DFT results

| Crystal | Symmetry | Method | Imaginary part of the dielectric constant due to interband transitions at 0.5 eV | Imaginary part of the dielectric constant due to interband transitions at 0.75 eV | Imaginary part of the dielectric constant due to interband transitions at 1 eV | Imaginary part of the dielectric constant due to interband transitions at 1.25 eV | Imaginary part of the dielectric constant due to interband transitions at 1.5 eV | Imaginary part of the dielectric constant due to interband transitions at 2 eV |
|---|---|---|---|---|---|---|---|---|
| AgPt5Sc6 | Immm | DFT-r2SCAN | 73 | 27 | 15 | 9.4 | 8.4 | 5.5 |